Simulation summary

At the HSE06 level, vacant O site in amorphous In–Ga–Zn oxide (In:Ga:Zn = 2:3:1) (structure 4, 174 atoms per cell) (remark: a learned potential made the glass; not checked against measurements; the RPA puts such levels lower in energy) shows an energy separation EC − ET for the +2/0 transition between the lowest-energy sites of the two charge states of -0.11 eV.